According to DFT (r2SCAN), D03 Cu₃Al has a volume of 12.1 Å^3/atom.
According to r²SCAN+rVV10, tetragonal Ge1 Se6 Si2 (P-4n2, no. 118) has a volume of 26.0 Å^3/atom.
At the hybrid DFT (HSE06) level, tetragonal Fe17 K13 O32 (I-4, no. 82) shows an E_f of -1.75 eV atom⁻¹.
According to DFT (r2SCAN), orthorhombic Al1 B1 Cu3 Mn1 (Aem2, no. 39) has a ρ of 6.32 g/cc, an energy relative to competing phases of 404 meV atom⁻¹, a cohesive energy per atom of 4.00 eV atom⁻¹ and a density of states at the Fermi level of 0.36 per eV per atom.
Experiment gives K2TiSi3O9 (P63/m) a formation enthalpy of -4395.1 kJ/mol (wadeite, 298 K, drop-solution calorimetry). According to DFT (r2SCAN), wadeite-type K₂TiSi₃O₉ has an E_f of -2.97 eV atom⁻¹.
According to r²SCAN+rVV10, triclinic Bi2 K2 Na6 O4 Te3 (P-1, no. 2) has a net spin moment of 0.00 Bohr magnetons per atom.
At the r²SCAN+rVV10 level, triclinic Al1 O1 P1 Zn1 (P1, no. 1) shows an E_f of -1.53 eV atom⁻¹.
According to r²SCAN+rVV10, the (1 0 1) chalcopyrite copper gallium selenide surface has a surface energy σ of 0.62 J m⁻².
At the hybrid DFT (HSE06) level, tetragonal Cd1 Hg1 P4 Si2 (I-4, no. 82) shows a computed band gap E_g of 1.99 eV.
At the hybrid DFT (HSE06) level, rhombohedral Ca3 F2 Nb4 O12 (R-3m, no. 166) shows a computed smallest direct band-gap energy E_g,dir of 4.53 eV.
According to r²SCAN+rVV10, monoclinic K1 N1 O6 W1 (P2₁, no. 4) (NSP calculation) has an E_f of -1.59 eV atom⁻¹.
According to DFT (r2SCAN), rhombohedral F6 Ga1 Rh1 (R-3, no. 148) has a ρ of 5.13 g/cc, an energy relative to competing phases of 25 meV atom⁻¹ and a cohesive energy per atom of 4.03 eV atom⁻¹.